Ca2Pd3Zn (R-3m) by r2SCAN+SOC → energy of formation -0.73 eV/atom
trigonal Al$_{2}$Cd$_{2}$S$_{2}$Se$_{3}$ (P$\bar{3}$m1), cell parameters taken from Mg$_{2}$Al$_{2}$S$_{2}$Se$_{3}$ by r2SCAN+D3(BJ) → lowest optical phonon at the zone centre (negative if imaginary) 40.31 cm⁻¹
cubic Ag$_{3}$V (Pm$\bar{3}$m), cell parameters taken from VPd$_{3}$ by HSE06 hybrid DFT → net moment 0.95 μB/atom
rhombohedral CSc$_{2}$ (R$\bar{3}$m) by GGA-PBEsol → density of states within about 0.4 eV of the Fermi level 0.757 states/eV per atom, highest zone-centre vibration of the computed cell 583.8 cm⁻¹